Crystal  Case  Functional  Remark  Result
amorphous multicomponent oxide with In, Ga and Zn cations in a mole ratio of 1:2:1  Ga atom (bonded to 4 O at 1.81 to 1.87 Å), undefected host, quenched structure no. 5  r2SCAN with semicore states  such values missed their lab check; a learned potential made the glass  quadrupole coupling C_Q of ⁷¹Ga 18.9 MHz
amorphous multicomponent oxide with In, Ga and Zn cations in a mole ratio of 1:4:1  Ga atom (bonded to 4 O at 1.84 to 1.89 Å) (the higher in coupling of 2 such), undefected host, quenched structure no. 3  LAK on r2SCAN geometries  such values missed their lab check; a learned potential made the glass  quadrupole coupling C_Q of ⁷¹Ga 13.3 MHz
Ga2O3 in the amorphous phase  Ga atom (bonded to 4 O at 1.82 to 1.96 Å), undefected host, quenched structure no. 7  LAK on r2SCAN geometries  such values missed their lab check; a learned potential made the glass; the sign means little, as η is near 1  quadrupole coupling C_Q of ⁷¹Ga 26.2 MHz
amorphous Ga-Zn-O with Ga:Zn = 1:2  Ga atom (bonded to 4 O; 3.60 Å from the defect) at an O vacancy with one H 2.4 Å away (charge -1; as H on metal; the missing O was bonded to 1 Ga and 3 Zn; the metals nearest to the vacant site are Zn at 1.6 Å, Ga at 1.8 Å, Zn at 2.0 Å, Zn at 2.5 Å and Zn at 3.5 Å)  LAK on r2SCAN geometries  such values missed their lab check; a learned potential made the glass; metals trap two of the electrons, and in HSE06 such forms are almost never as stable as charge +1  quadrupole coupling C_Q of ⁷¹Ga 12.5 MHz
amorphous In-Ga-O with In:Ga = 1:2  Ga atom (bonded to 5 O; 3.59 Å from the defect) at an O vacancy holding one H (charge -1; as H on metal; the missing O was bonded to 1 In and 2 Ga; nearest metals Ga at 1.8 Å, In at 2.1 Å, Ga at 2.4 Å, In at 3.0 Å and Ga at 3.6 Å)  r2SCAN meta-GGA  such values missed their lab check; a learned potential made the glass; it may ionize in a larger cell; metals trap two of the electrons, and in HSE06 such forms are almost never as stable as charge +1  quadrupole coupling C_Q of ⁷¹Ga 11.1 MHz; field-gradient asymmetry η 0.64
amorphous In-Ga-O with In:Ga = 1:5  Ga atom (neighbours O at 1.84, 1.84 and 1.84 Å; H at 1.62 Å; nearest metal In at 2.98 Å; 1.59 Å from the defect) at an O vacancy holding one H (charge +1; as H on metal; the missing O was bonded to 1 In and 2 Ga; nearest metals Ga at 1.6 Å, In at 2.3 Å, Ga at 2.7 Å, Ga at 2.9 Å and Ga at 3.2 Å)  LAK on r2SCAN geometries  such values missed their lab check; a learned potential made the glass; includes a lasting rearrangement of the glass  quadrupole coupling C_Q of ⁷¹Ga 10.6 MHz; field-gradient asymmetry η 0.25
amorphous Ga-Zn-O with Ga:Zn = 5:1  Ga atom (bonded to 4 O; 2.86 Å from the defect) at an O vacancy with one H 3.9 Å away (charge +1; as H on metal; the missing O was bonded to 3 Ga; the metals nearest to the vacant site are Ga at 1.8 Å, Ga at 2.1 Å, Ga at 2.4 Å, Ga at 2.9 Å and Ga at 3.2 Å)  LAK on r2SCAN geometries  such values missed their lab check; a learned potential made the glass  quadrupole coupling C_Q of ⁷¹Ga -19.2 MHz
a-InGaZnO4 (low density, 5.24 g/cc)  Ga atom (bonded to 4 O; 3.53 Å from the defect) at an O vacancy with one H 2.4 Å away (charge -1; as H on metal; the missing O was bonded to 1 Ga and 2 Zn; the metals nearest to the vacant site are Zn at 1.5 Å, Ga at 1.6 Å, Zn at 1.6 Å, Zn at 3.5 Å and Ga at 3.6 Å)  r2SCAN meta-GGA  such values missed their lab check; a learned potential made the glass; metals trap two of the electrons, and in HSE06 such forms are almost never as stable as charge +1  quadrupole coupling C_Q of ⁷¹Ga 15.0 MHz; field-gradient asymmetry η 0.57
amorphous Ga-Zn-O with Ga:Zn = 2:1  Ga atom (neighbours O at 1.82, 1.83 and 1.86 Å; H at 1.60 Å; nearest metal Ga at 2.95 Å; 1.6 Å from the defect) at an O vacancy holding two H (charge 0; as two H on metals; the missing O was bonded to 2 Ga and 1 Zn; nearest metals Ga at 1.7 Å, Ga at 1.9 Å, Zn at 2.0 Å, Zn at 3.0 Å and Ga at 3.1 Å)  LAK on r2SCAN geometries  such values missed their lab check; a learned potential made the glass  quadrupole coupling C_Q of ⁷¹Ga 10.4 MHz; field-gradient asymmetry η 0.80
amorphous In-Ga-O with In:Ga = 1:1  Ga atom (bonded to 4 O; 2.85 Å from the defect) at an O vacancy with one H 3.7 Å away (charge -1; as H on metal; the missing O was bonded to 1 In and 2 Ga; the metals nearest to the vacant site are In at 1.5 Å, In at 2.0 Å, In at 2.4 Å, In at 3.3 Å and Ga at 3.3 Å)  r2SCAN meta-GGA  such values missed their lab check; a learned potential made the glass; it may ionize in a larger cell; metals trap two of the electrons, and in HSE06 such forms are almost never as stable as charge +1  quadrupole coupling C_Q of ⁷¹Ga -24.6 MHz; field-gradient asymmetry η 0.79
amorphous In-Ga-Zn oxide (In:Ga:Zn = 2:3:1)  Ga atom (bonded to 5 O; 3.39 Å from the defect) at an O vacancy with one H 3.9 Å away (charge -1; as H on metal; the missing O was bonded to 1 In, 2 Ga and 1 Zn; the metals nearest to the vacant site are Zn at 1.5 Å, Ga at 1.8 Å, Ga at 2.1 Å, Zn at 2.6 Å and In at 3.6 Å)  r2SCAN meta-GGA  such values missed their lab check; a learned potential made the glass; metals trap two of the electrons, and in HSE06 such forms are almost never as stable as charge +1  quadrupole coupling C_Q of ⁷¹Ga -28.7 MHz; field-gradient asymmetry η 0.72
amorphous multicomponent oxide with In, Ga and Zn cations in a mole ratio of 1:1:4  Ga atom (bonded to 4 O; 3.71 Å from the defect) at an O vacancy (charge 0; the missing O was bonded to 1 Ga and 2 Zn; nearest metals Ga at 1.5 Å, Zn at 1.7 Å, Zn at 2.2 Å, Zn at 3.1 Å and Zn at 3.2 Å)  HSE06 on r2SCAN geometries  such values missed their lab check; a learned potential made the glass  quadrupole coupling C_Q of ⁷¹Ga 15.2 MHz
amorphous Ga-Zn-O with Ga:Zn = 1:1  Ga atom (neighbours O at 1.86, 1.90 and 1.91 Å; H at 1.56 Å; nearest metal Ga at 2.93 Å; 1.56 Å from the defect) at an O vacancy holding one H (charge -1; as H on metal; the missing O was bonded to 1 Ga and 3 Zn; nearest metals Ga at 1.8 Å, Zn at 2.6 Å, Zn at 2.6 Å, Zn at 2.7 Å and Ga at 2.8 Å)  HSE06 on r2SCAN geometries  such values missed their lab check; a learned potential made the glass; metals trap two of the electrons; includes a lasting rearrangement of the glass; the sign means little, as η is near 1  quadrupole coupling C_Q of ⁷¹Ga 18.6 MHz; field-gradient asymmetry η 0.94
amorphous In-Ga oxide (In:Ga = 2:1)  Ga atom (bonded to 5 O at 1.83 to 2.06 Å), defect-free, quenched sample 6  LAK on r2SCAN geometries  such values missed their lab check; a learned potential made the glass  quadrupole coupling C_Q of ⁷¹Ga -16.0 MHz